| compound | case | method | remark | result |
|---|---|---|---|---|
| amorphous SiO2 with 4.1 OH per nm² | reaction Mo(cht)(CO)3 → Mo(cht)(CO)2* + CO (Mo(cht)(CO)3 = tricarbonyl(cycloheptatriene)molybdenum) at a full inhibitor layer of trimethoxy(propyl)silane (bound by Si(nPr)(OMe)3 + H* → SiC5H13O2* + CH4O; 2.8 per nm²), less one molecule per cell,, 1.45 nm² cell | ωB97M-V//r2SCAN+rVV10 | not checked against measurements; one patch of a glass that a learned potential made; the slab has a lower form | reaction energy to the adsorbed products, relative to the separated reactants 0.03 eV; energy of the separated products relative to the separated reactants 0.36 eV |
| interstitial O in amorphous InGaZnO4 | at a site where it rests at charge 0 as a peroxide ion, with O bonded to Ga at 1.95 Å, Ga at 2.16 Å, and O bonded to Zn at 1.99 Å, Ga at 2.03 Å | r2SCAN | a learned potential made the glass; not checked against measurements, and a related check on crystals missed; a single hole may be bound too weakly; one site in one model; includes a lasting rearrangement of the glass | charge-state transition level (-1/0) under the CBM -0.12 eV; charge-state transition level (-2/-1) under the CBM 0.96 eV; charge-state transition level (-1/0) referenced to the VBM 1.66 eV; charge-state transition level (-2/-1) referenced to the VBM 0.58 eV |